compound, symmetry, system, method, result
FeGa2Al6 intermetallic, P-62m, "(10-10) surface, 18.2 Å film", MS-B86bl, work function 4.08 eV
hafnium aluminum nitride (Hf3AlN), Cmcm, "Ag_Hf defect (14-fold site), 1 in 18", PBEsol, substitution energy 2.70 eV